Simulation summary

trigonal Ta3C2 [P-3m1, #164] by DFT-r2SCAN -> density of C p states at the Fermi level 0.026 per eV per atom of any kind
trigonal LuBe2C2 [P-3m1, #164] by DFT-r2SCAN -> density of C p states at the Fermi level 0.258 per eV per atom of any kind
hexagonal ScWC2 [P6_3/mmc, #194] by DFT-r2SCAN -> density of C p states at the Fermi level 0.328 per eV per atom of any kind